Simulation summary

Within GGA-PBEsol, a film with its surfaces parallel to the (100) planes of PdPb2 (about 14 Å thick) is found to have a vacuum work function of 3.9 eV.
Within PET-OMAD-S (machine-learned potential), Cu substituting for Ag in Pd5Au4Ag2 (space group P-1) (1 in 6) is found to have a substitution energy E_sub of 0.0 eV.
a (110)-oriented tetragonal Fe4Al3Si surface (space group P4/mmm, tetragonal) (4.0 Å film) was studied in PET-OMat-S (machine-learned potential), where its specific surface energy equals 1.7 J m-2.
Within vdW-DF-cx, silicon on the boron site in rhombohedral CdB2GeO6 (space group R-3, rhombohedral) (1 in 8) (remark: doubtful: it includes the strain energy of another functional's geometry) is found to have a substitution energy E_sub of 1.7 eV.
Within LDA, a (101)-oriented tetragonal Sc4Co surface (space group I4/m, tetragonal) (11.9 Å film) is found to have an electronic density of states near the Fermi level (within about 0.2 eV) of 1.367 states/eV per atom.
Within TM, a neutral Te vacancy (next to 3 Mg and 1 Zn) in MgCdZn2Te4 (space group R3m) (32-atom cell) is found to have a calculated largest energy gap near the Fermi level of 0.865 eV and a calculated ε(lowest unoccupied) − ε(highest occupied) of 0.865 eV.
Within GGA-PBEsol, copper on the silver site (3-fold site) in trigonal Ag5Bi2O6 (space group P-31m, trigonal) (1 in 15) (remark: doubtful) is found to have a substitution energy E_sub of -0.3 eV.
a (110)-oriented tetragonal Co2Pt surface (space group I4/mmm, tetragonal) (5.6 Å film) was studied in HISS, where its calculated E_g equals 0.0 eV.
Within r²SCAN, chalcopyrite AgAlS2 (space group I-42d, tetragonal) is found to have a stiffness matrix element C44 of 24.09 GPa, a Poisson's ratio (Hill) of 0.368, a longitudinal wave velocity of the polycrystalline aggregate of 5.018 km s⁻¹, a transverse acoustic velocity v_T in polycrystalline form of 2.294 km s⁻¹ and an elastic-constant Debye temperature T_D of 278.3 K.
Within r²SCAN, a (100)-oriented perovskite LuGaO3 surface (5.5 Å film) is found to have a calculated E_g (direct) of 2.999 eV.
monoclinic Ti2GeO6 (space group C2/c, monoclinic) was studied in MACE-MPA-0 (machine-learned potential), where its enthalpy of formation equals -2.7 eV/atom.
Within vdW-DF3-opt2, a (110)-oriented tetragonal Zr2TaRh surface (space group P4/mmm, tetragonal) (9.3 Å film) is found to have an electronic density of states near the Fermi level (within about 0.2 eV) of 1.007 states/eV per atom.
A neutral vacancy on the tantalum sublattice (16-fold site) in rhombohedral Ta6Ru7 (space group R-3m, rhombohedral) (52-atom cell) was studied in r2SCAN+SOC, where its electronic density of states near the Fermi level (within about 0.4 eV) equals 1.042 states/eV per atom.
Within PET-OMAD-S (machine-learned potential), aluminum on the silicon site (11-fold site) in hexagonal Ni2Si (space group P-62m, hexagonal) (1 in 9) is found to have a substitution energy E_sub of 0.5 eV.
Within MEAM (force field), the (100) surface of Fe4Co4Ni5 (space group I4/m) (4.5 Å film) is found to have a specific surface energy of 2.2 J m-2.
The (110) surface of In2GeTe (space group I-42d) (4.5 Å film) was studied in HISS, where its E_vac − E_CBM equals 3.5 eV.